First-principles data

With r²SCAN, we obtain for Au5SnGe in #123 a real part ε1 of the complex permittivity for 633 nm light of -12 and a dielectric loss factor ε″ at 633 nm wavelength of 22. With r²SCAN, we obtain for Ca4PuH10 in #166 a real part ε1 of the complex permittivity for 633 nm light of 2.7 and a dielectric loss factor ε″ at 633 nm wavelength of 2.2.